Computed values

Within PBE+D3(BJ), Hg3AuSO [Pmm2, No. 25] (remark: doubtful: the cell and its end members may not have kept one structure) is found to have a mixing enthalpy with respect to Pmma AuHg3O2 and Pmma AuHg3S2 of 11.12 meV/atom.